First-principles data

We ran hybrid DFT (HSE06) on near-interface oxygen vacancy in a-HfO2/a-In3GaZn2O8 (0.7 Å from interface 2 in a-In3GaZn2O8, coordinated by 1 Hf and 3 In, EF at the a-In3GaZn2O8 VBM, chemical potential referenced to O2 molecules) (remark: one site in one model; not converged with the cell's size; a lower structure may be missing; not checked against measurements) and found that its formation energy of the defect with charge q = +2 is -1.48 eV.